{"compound": "a single Ni adatom on Rh(111) under 1.5% of biaxial compression", "method": "transition-state theory on r2SCAN+rVV10 with PBEsol's prefactor", "remark": "not checked against measurements; functionals disagree on its spin; the slab's magnetism may be an artefact", "site-to-site jump frequency per path along the easiest direction at 25 °C [s⁻¹]": 1.8e+09, "site-to-site jump frequency per path along the easiest direction at 100 °C [s⁻¹]": 7.7e+09, "site-to-site jump frequency per path along the easiest direction at 250 °C [s⁻¹]": 4e+10, "site-to-site jump frequency per path along the easiest direction at 400 °C [s⁻¹]": 1e+11}
{"compound": "HfCp(NMe2)3 adsorbed on bare β-Si3N4(0001)", "system": "coverage 0.67 per nm², reacted: split into HfC11H22N3 (on N and Si) and H (on N), 1 C-H bond opened", "method": "RPBE-D3//r2SCAN+rVV10", "remark": "not checked against measurements; the surface is metastable, as it has a lower form; other products may be lower", "E_ads for reactive adsorption from the gas phase (negative if exothermic) [eV]": -5.34}
{"compound": "Al,Cl-codoped polar orthorhombic ZrO2 (Pca2₁) with Al on 3.12% of cation sites and Cl on 1.56% of anion sites", "system": "stress-free, one quasi-random Zr31AlO63Cl cell, uniform polarization reversal with oxygen crossing the cation planes, through Pbcm", "method": "HSE06 on r2SCAN+rVV10 geometries", "calculated VBM–CBM gap (at the transition state) [eV]": 5.3}
{"compound": "amorphous In-Ga oxide (In:Ga = 2:1)", "system": "O atom (bonded to 2 In and 1 Ga at 1.90 to 2.14 Å), defect-free, quenched sample 5", "method": "HSE06 on r2SCAN geometries", "remark": "such values missed their lab check; a learned potential made the glass", "¹⁷O QCC (C_Q) [MHz]": 5.80}
{"compound": "molybdenum (100) (clean starting surface, added chlorine coverage 1.3 nm⁻²)", "system": "recoil ejection of MoCl from the surface, kick along the outward normal to the group MoCl as a whole with ligands that it shared with its neighbours, which has 9 Mo-Mo and 1 Cl-Mo bonds to the surface and whose Mo lies 2.11 Å below the highest atom, 0.79 nm² cell at 0 K, one trajectory after a recoil of 8.232 eV", "method": "r2SCAN molecular dynamics", "maximum displacement magnitude among slab atoms when the MoCl has just cleared the surface [Å]": 0.28}
{"compound": "diamond cubic Si", "space_group": "Fd-3m", "system": "In on Si's site next to interstitial Ni, charge -1, atom: Ni with 6 Si at 2.32 to 2.37 Å and 1 In at 3.07 Å, part of the defect", "method": "PBEsol ΔSCF on r2SCAN geometries", "remark": "such values missed their lab check, which had only other elements; one k-point can split like atoms by about 0.3 eV", "Ni 2p XPS chemical shift vs. interstitial Ni (q = 0) [eV]": -0.37}
{"compound": "borosilicate glass with a 4:15 molar ratio of boron to silicon (model composition Si30B8O72)", "system": "reaction Si-O + NH3 → Si-NH2 + H-O of one molecule with one Si-O bond, lowest found in a search over such bonds", "method": "r2SCAN on r2SCAN+rVV10 geometries", "remark": "barely checked against measurements; the glass is a bond-switching model; probably about 0.2 eV too low, to judge by coupled cluster on molecules", "TS energy (relative to the isolated molecule and bare glass) [eV]": 0.53}
{"compound": "GaP", "system": "Cd_Ga-Zn_Ga, charge -1, spin 1/2, about Cs symmetry, nucleus: Cd with 4 P at 2.48 to 2.55 Å, part of the defect, 2.55 Å from the atom with the most spin", "method": "PBEsol on HSE06 geometries", "remark": "the isotropic part lacks core polarization", "¹¹¹Cd isotropic hyperfine coupling constant [MHz]": 45.9, "axial part (A∥ − a_iso)/2 of the cadmium-111 hyperfine interaction [MHz]": -23.7}
{"compound": "NiCp(NO) adsorbed on Ni/Si-terminated NiSi(111) precovered with 1.9 (Cp) per nm²", "system": "1.54 nm² cell", "method": "rev-vdW-DF2", "remark": "this method missed its lab check on clean surfaces", "adsorption energy (negative values indicate binding) [eV]": -2.62}
{"compound": "a single Mn adatom on Au(111)", "method": "r2SCAN+rVV10", "remark": "this method missed its lab check on barriers", "minimum activation energy for surface diffusion by hopping [eV]": 0.068, "activation energy for adatom exchange with a surface atom [eV]": 0.617}
{"compound": "thermal ALD of NiSi2 on Si-terminated NiSi2(111) from Ni(CH2CHCH2)Cp, then Si3H8", "system": "doses: 10 Pa for 2 s then 100 Pa for 10 s, with 5 s purges", "method": "a mean-field microkinetic model on r2SCAN+rVV10//rev-vdW-DF2 (worse than guessing on published processes)", "remark": "this model missed its lab check; growth from the precursor alone may be false; the model has no sink for the precursor's carbon, so any that stays limits growth; self-limited growth, off the film's composition; the amount may depend on the film's assumed reach", "net areal density of Si atoms added per cycle at 100 °C [atoms/nm²]": 7.0}
{"compound": "AlN", "system": "Sb_N, charge +3, spin 3/2, about C3v symmetry, nucleus: Sb with 4 Al at 2.54 to 2.55 Å, part of the defect and with the most spin", "method": "DD-PBE0 on HSE06 geometries", "remark": "the ground state is unsure", "e²qQ/h for ¹²¹Sb [MHz]": 81.5, "Voronoi atomic spin population ρ [electrons]": 1.317}
{"compound": "elementary step CH3I* + * → CH3* + I* on NiAl(100) with Al termination", "method": "harmonic transition-state theory on rev-vdW-DF2", "remark": "this method missed its lab check on barriers", "200 °C forward rate constant, log10(k/s⁻¹)": 10.0, "300 °C forward rate constant, log10(k/s⁻¹)": 10.4, "400 °C forward rate constant, log10(k/s⁻¹)": 10.7, "log10 of the reverse rate coefficient in s⁻¹ per surface site at 300 °C, for unit coverages of the reacting species": -10.6, "log10 of the reaction probability per gas-surface collision at 300 °C": 0.0}
{"compound": "antipolar orthorhombic (Pbca) Hf0.5Zr0.5O2 with Ba on 6.25% of the cation sites and Ta on 12.5% of the cation sites", "system": "stress-free, one quasi-random Hf13Zr13Ta4Ba2O64 cell", "method": "r2SCAN+rVV10", "crystal volume per cation-sublattice site [Å^3]": 33.89}
{"compound": "fluorite CaF2", "system": "Nb_Ca", "method": "r2SCAN with HSE06 band edges", "remark": "less sure for a partly filled d or f shell; the host's gap may be too narrow", "(2+/+) double donor level above the valence band [eV]": 4.43, "(2+/+) double donor level below the conduction band [eV]": 5.02, "(+/0) donor level above the valence band [eV]": 8.06, "donor ionization energy (+/0) [eV]": 1.38, "acceptor ionization energy (0/-) [eV]": 9.02, "(0/-) acceptor level below the conduction band [eV]": 0.42}
{"compound": "shorted metal-ferroelectric-metal structure of Pca2_1 Hf0.5Zr0.5O2(001) with Ti-terminated TiN(111) as top and bottom electrodes", "system": "8 cation planes thick, ordered alloy, rock-salt TiN strained to fit the film, abrupt single-domain model, polarization counted from cubic fluorite, with V in place of all the outermost cations and 1/2 O added for each outermost cation at its top interface, polarized toward the top interface", "method": "LDA on r2SCAN+rVV10 geometries", "remark": "not checked against measurements; sensitive to spin", "out-of-plane electric field in the film (negative when opposite to the polarization) [MV/cm]": 4.6}
{"compound": "C on Si's site near the interface of nitrided SiO2 on the polar faces of 4H-SiC", "system": "0.7 Å into the 4H-SiC from interface 1, the Si face, (0001), of 4H-SiC against nitrided SiO2, at a site bonded to 3 C + 1 N", "method": "DFT-r2SCAN", "remark": "one site in one model; one charge is only metastable; the same calculation in HSE06 missed its lab check", "defect level (0/-2) above EV of 4H-SiC [eV]": 2.61, "defect level (-1/-2) above EV of 4H-SiC [eV]": 2.76}
{"compound": "fluorine transfer from adsorbed SiClF3 to the Si-terminated HfSi(210) surface (b < c < a setting) to form adsorbed SiClF2", "method": "harmonic transition-state theory on rev-vdW-DF2", "remark": "this method missed its lab check on barriers; DFT didn't follow the whole path", "200 °C forward rate constant, log10(k/s⁻¹)": 9.4, "300 °C forward rate constant, log10(k/s⁻¹)": 9.8, "400 °C forward rate constant, log10(k/s⁻¹)": 10.2, "log10 of the reverse rate coefficient in s⁻¹ per surface site at 300 °C, for unit coverages of the reacting species": -2.4, "log10 of the reaction probability per gas-surface collision at 300 °C": -2.7}
{"compound": "Co(CO)4(ads) on (Co,Si)-terminated CoSi(100) (Si precoverage = 13.7 atoms/nm²)", "system": "1.17 nm² cell", "method": "rev-vdW-DF2", "remark": "the surface itself rearranges", "adsorbate net charge from Bader charge analysis [e]": -2.28, "adsorbate-induced work function change [eV]": 0.32, "highest harmonic wavenumber of the adsorbate [cm^-1]": 2042}
{"compound": "Ru", "space_group": "P63/mmc", "system": "free-standing 0.68 nm thick (11-20) film, 5 atomic layers, with 5 F atoms/nm² adsorbed in an ordered layer on the top face", "method": "RPBE on rescaled r2SCAN geometries", "remark": "functionals differ widely on its moments", "maximum atomic magnetic moment [μB]": 0.53, "min. on-site moment μ_min (negative if antiparallel to μ_max) [μB]": -0.38, "sum of local magnetic moments per 11-atom cell [μB]": 0.37}
{"compound": "amorphous 1:1:4 indium-gallium-zinc oxide", "system": "O atom (bonded to 2 In and 2 Zn; 2.95 Å from the defect) at interstitial H (charge +1; as a hydroxyl; nearest metals Zn at 2.4 Å, Zn at 2.5 Å, Zn at 2.5 Å, Zn at 2.7 Å and In at 3.2 Å)", "method": "DFT-r2SCAN", "remark": "such values missed their lab check; a learned potential made the glass", "¹⁷O QCC (C_Q) [MHz]": 2.05, "asymmetry parameter η of the electric field gradient tensor": 0.59}
{"compound": "HfZrO4", "space_group": "No. 7", "system": "La_Zr-Si_Hf, polar orthorhombic phase, Hf and Zr in alternate (001) planes, charge 0, spin 1/2, about C1 symmetry, nucleus: Hf with 7 O at 1.99 to 2.25 Å, 1.99 Å from the atom with the most spin", "method": "PBEsol on HSE06 geometries", "remark": "a lower, rearranged state exists", "Voronoi atomic spin population ρ [electrons]": -0.010}
{"compound": "layer of N adatoms on the (110) surface of RuAl with mixed Al-Ru termination", "system": "1.01 nm² cell", "method": "optB88-vdW//rev-vdW-DF2", "remark": "not checked against measurements", "adlayer formation energy per adsorbate at 1.0/nm², with gas-phase N2 as the reference state [eV]": -0.86, "adlayer formation energy per adsorbate at 3.9/nm², with gas-phase N2 as the reference state [eV]": -0.77, "adlayer formation energy per adsorbate at 5.9/nm², with gas-phase N2 as the reference state [eV]": -0.56, "adlayer formation energy per adsorbate at 7.9/nm², with gas-phase N2 as the reference state [eV]": -0.42}
{"compound": "interface-adjacent H interstitial in the SiO2/GaN(1-100) heterostructure", "system": "4.6 Å into the amorphous SiO2 from interface 1, bonded to 1 O at charge +1, bonded to 1 Si at charge -1, Fermi level at the VBM of GaN, against H2 molecules", "method": "HISS", "remark": "one site in one model; not checked against measurements", "E_form(q = 0) [eV]": 2.27}
{"compound": "otherwise clean GaN(10-10)", "system": "reaction H* + H* → H2(g) (recombinative desorption) at two top atoms that face each other across a trough (Ga-H and N-H), 1.32 nm² cell", "method": "transition-state theory on rev-vdW-DF2//r2SCAN+rVV10", "remark": "r2SCAN+rVV10 missed its lab check on barriers", "lg(k/s⁻¹) at 700 °C": 6.7, "lg(k/s⁻¹) at 900 °C": 7.8, "lg(k/s⁻¹) at 1100 °C": 8.6}
{"compound": "gaseous Hf(CH2tBu)Cl3", "system": "name: trichloro(neopentyl)hafnium", "method": "binary-encounter-Bethe (BEB) theory on G0W0 levels//ωB97X-D3(BJ)", "remark": "not checked against measurements", "total electron-impact ionization cross section at 10 eV [Å²]": 0.0141, "total electron-impact ionization cross section at 12 eV [Å²]": 0.345, "total electron-impact ionization cross section at 15 eV [Å²]": 3.66, "total electron-impact ionization cross section at 20 eV [Å²]": 10.7, "total electron-impact ionization cross section at 30 eV [Å²]": 20.1, "total electron-impact ionization cross section at 50 eV [Å²]": 27.4}
{"compound": "Dy2O3", "space_group": "No. 206", "system": "Na_Dy, on the 8a site with 6 O neighbours at a mean 2.28 Å", "method": "DD-RSH-CAM", "emission linewidth at room temperature for electron capture by the -1 charge state [eV]": 0.69}
{"compound": "OsAl", "space_group": "Pm-3m", "system": "free-standing 0.57 nm diameter [110] nanowire, 8 atoms per repeat, as Al4Os4", "method": "DFT-r2SCAN", "remark": "not checked against measurements; partly reconstructed from the ideal cut", "per-atom excess energy E_exc vs. bulk (0 K) [eV/atom]": 1.639, "excess energy per unit nominal surface area at 0 K [J m⁻²]": 2.77}
{"compound": "Si0.5Ge0.5(100)-2×1 with one Cl saturating the dangling bond of each dimer atom", "system": "etch step H(g) → H (on the site's neighbour Si), with none of the surface's bonds parted (the first reaction of H• near the Si-Si back bond of (*Si)2SiCl2; once the site has reacted with 1 Cl2), near the site: one Si that starts bonded to Si at 2.33, Si at 2.35, Si at 2.35 and Ge at 2.41 Å, 1.22 nm² cell", "method": "transition-state theory on r2SCAN+rVV10", "remark": "this method missed its lab check on barriers; another bond may react more easily; includes the strain of a crowded layer; one random arrangement of the alloy; semilocal DFT tends to lower or remove radicals' barriers; the saddle may be that of another motion", "log10 of the elementary-step rate per free surface site in s⁻¹ from the gas at p = 1 Torr and T = 25 °C": 4.5, "log10 of the elementary-step rate per free surface site in s⁻¹ from the gas at p = 1 Torr and T = 250 °C": 4.8, "log10 of the elementary-step rate per free surface site in s⁻¹ from the gas at p = 1 Torr and T = 600 °C": 5.0}
{"compound": "clean m-WO3(001)", "system": "etch step CH3Cl(g) → CH3 (on 1 O) + Cl (on 1 W) (CH3Cl breaking its C-Cl bond), 1.08 nm² cell", "method": "transition-state theory on ωB97M-V//r2SCAN+rVV10", "remark": "not checked against measurements", "log10 of the gas-surface reaction rate per open site in s⁻¹ at 1 Torr and 25 °C, gas phase as the initial state": -20.8, "lg(k/s⁻¹) at 25 °C, reactant already adsorbed": -20.6, "lg(k/s⁻¹) at 600 °C, reactant already adsorbed": 0.8}
{"compound": "hydroxyl-covered (0001) face of hexagonal La2O3 with an areal density of 10.0 OH nm⁻²", "system": "reaction O-H* + TiCl4 → O-TiCl3* + HCl (first ligand exchange), 1.20 nm² cell", "method": "r2SCAN+rVV10", "remark": "other bonds change too", "zero-point energy correction to the adsorption energy before reaction [eV]": 0.02}
{"compound": "Hf", "space_group": "No. 194", "system": "Be diffusion via vacancies, on Hf's site, paired with a vacancy of Hf", "method": "DFT-r2SCAN", "remark": "not checked against measurements", "Em in the (001) plane [eV]": 0.90, "upper limit on the migration energy for diffusion in all three dimensions [eV]": 1.04, "E_saddle,max (solute hops) − E_min (solute–vacancy pair) [eV]": 0.90, "vacancy–solute binding energy, positive for attraction [eV]": 0.00}